crystal & case & theory & remark & harmonic wavenumber [cm⁻¹] & harmonic wavenumber with deuterium substituted for hydrogen [cm⁻¹] \\
\hline
(101) surface of α-cristobalite SiO₂ with 4.9 Q³ silanols/nm² & band of the Si-O stretch of OH bonded to Hf and Si (one mode per cell) at the reacting site after the step O-H* + Hf(OMe)4 → O-Hf(OMe)3* + MeOH, A_cell = 1.6 nm² & r2SCAN+rVV10 & such values missed their lab check in r2SCAN+rVV10; the product may have lower forms & 853 & 857 \\